PBEsol run on TiSi2O6 (C2, monoclinic), +0.8% uniaxial strain along [010] finished: average volume per atom = 14.9 Å³ per atom
r²SCAN run on ordered Hf0.5Ti0.5O2 (Pmn21, orthorhombic), at 20 GPa (remark: doubtful) finished: conduction-band effective mass = 1.48 m_e